* La2Mg4IrCu (Amm2): DFT-r2SCAN elastic stiffness C11 77.4 GPa, elastic stiffness C12 56.4 GPa, elastic stiffness C13 31.6 GPa, elastic stiffness C22 72.5 GPa, elastic stiffness C23 47.4 GPa, elastic stiffness C33 98.8 GPa
* Sc3MgAu2 (Pmc21): DFT-r2SCAN average Sc Bader charge 1.49 e, average Mg Bader charge 1.42 e, average Au Bader charge -2.95 e